| Compound | Space group | System | Theory | Remark | Result |
|---|---|---|---|---|---|
| monoclinic HfO2 | P21/c | Ba on Hf's site next to interstitial H | hybrid DFT (HSE06) | the host may rearrange around Ba_Hf(0) | pairing energy (neutral pair from neutral constituents, positive means attraction) 4.44 eV |
| AlAs | - | aluminum–arsenic divacancy (V_Al–V_As) | hybrid DFT (HSE06) | v_Al can rearrange into a lower defect | pairing energy (V_Al^{0} + V_As^{2+} → (V_Al–V_As)^{2+}, positive means attraction) 2.25 eV; pairing energy (V_Al^{0} + V_As^{1+} → (V_Al–V_As)^{1+}, positive means attraction) 2.23 eV; pairing energy (V_Al^{1-} + V_As^{1+} → (V_Al–V_As)^{0}, positive means attraction) 2.42 eV; pairing energy (V_Al^{3-} + V_As^{1+} → (V_Al–V_As)^{2-}, positive means attraction) 2.45 eV |
| InGaZnO4 | P2/m | Li–N complex (Li_Zn–N_O), alloy with ordered site occupancy | hybrid DFT (HSE06) | - | pairing energy (Li_Zn^{1-} + N_O^{0} → (Li_Zn–N_O)^{1-}, positive means attraction) 0.04 eV; pairing energy (Li_Zn^{1-} + N_O^{1-} → (Li_Zn–N_O)^{2-}, positive means attraction) -0.70 eV |
| corundum (Al2O3) | - | C–C complex (C_Al–C_O) | DFT (r2SCAN) | a level of C_Al–C_O may be missing | pairing energy (C_Al^{1+} + C_O^{2+} → (C_Al–C_O)^{3+}, positive means attraction) 3.99 eV; pairing energy (C_Al^{1+} + C_O^{1-} → (C_Al–C_O)^{0}, positive means attraction) 4.40 eV; pairing energy (C_Al^{0} + C_O^{1-} → (C_Al–C_O)^{1-}, positive means attraction) 5.38 eV; pairing energy (C_Al^{1-} + C_O^{2-} → (C_Al–C_O)^{3-}, positive means attraction) 4.72 eV |
| GaN | - | C–Sc complex (C_N–Sc_Ga) | DFT (r2SCAN) | - | pairing energy (C_N^{0} + Sc_Ga^{0} → (C_N–Sc_Ga)^{0}, positive means attraction) 0.08 eV; pairing energy (C_N^{1-} + Sc_Ga^{0} → (C_N–Sc_Ga)^{1-}, positive means attraction) -0.46 eV |
| 4H-SiC | P63mc | Be on Si's site next to Ti on Si's site | hybrid DFT (HSE06) | - | pairing energy (Be_Si^{0} + Ti_Si^{0} → (Be_Si–Ti_Si)^{0}, positive means attraction) 0.22 eV; pairing energy (Be_Si^{1-} + Ti_Si^{0} → (Be_Si–Ti_Si)^{1-}, positive means attraction) 0.14 eV; pairing energy (Be_Si^{2-} + Ti_Si^{0} → (Be_Si–Ti_Si)^{2-}, positive means attraction) 0.22 eV |
| zircon-type HfSiO4 | - | Al–N complex (Al_Si–N_O) | hybrid DFT (HSE06) | Al_Si–N_O(+4) has rearranged away from the named sites; N_O(+5) may not be converged; the host may rearrange around N_O(+5) | pairing energy (Al_Si^{1-} + N_O^{5+} → (Al_Si–N_O)^{4+}, positive means attraction) 4.43 eV |
| h-BN | - | vacancy–H complex (V_B–H_i) | PBE0 | v_B can rearrange into a lower defect | pairing energy (V_B^{1-} + H_i^{1+} → (V_B–H_i)^{0}, positive means attraction) 3.52 eV; pairing energy (V_B^{1-} + H_i^{0} → (V_B–H_i)^{1-}, positive means attraction) 5.43 eV; pairing energy (V_B^{1-} + H_i^{1-} → (V_B–H_i)^{2-}, positive means attraction) 4.26 eV |
| Ge | - | C–F complex (C_Ge–F_i) | hybrid DFT (HSE06) | - | pairing energy (C_Ge^{0} + F_i^{1+} → (C_Ge–F_i)^{1+}, positive means attraction) 0.40 eV; pairing energy (C_Ge^{0} + F_i^{1-} → (C_Ge–F_i)^{1-}, positive means attraction) 0.14 eV |
| β-Ga2O3 | - | Be–vacancy complex (Be_Ga–V_Ga) | hybrid DFT (HSE06) | Be_Ga–v_Ga(+1) can rearrange into a lower defect; a lower state of Be_Ga–v_Ga(+1) may be missing; Be_Ga–v_Ga can rearrange into a lower defect; v_Ga(+1) can rearrange into a lower defect; the host may rearrange around v_Ga(+1); v_Ga can rearrange into a lower defect | pairing energy (Be_Ga^{0} + V_Ga^{1+} → (Be_Ga–V_Ga)^{1+}, positive means attraction) 0.65 eV |
| α-quartz GeO2 | P3121 | N on O's site next to Y on Ge's site | hybrid DFT (HSE06) | N_O–Y_Ge(+3) can rearrange into a lower defect; N_O–Y_Ge(+3) may not be converged; N_O–Y_Ge can rearrange into a lower defect; a lower state of N_O–Y_Ge(+3) may be missing; the host may rearrange around N_O(+2); Y_Ge can rearrange into a lower defect; the host may rearrange around Y_Ge(+1) | pairing energy (N_O^{2+} + Y_Ge^{1+} → (N_O–Y_Ge)^{3+}, positive means attraction) 2.48 eV |
| Si | - | B–O complex (B_Si–O_i) | hybrid DFT (HSE06) | - | pairing energy (EF at the VBM, positive means attraction) 0.23 eV; pairing energy (EF at midgap, positive means attraction) 0.23 eV; pairing energy (EF at the CBM, positive means attraction) 0.23 eV; pairing energy (neutral pair from neutral constituents, positive means attraction) 0.23 eV |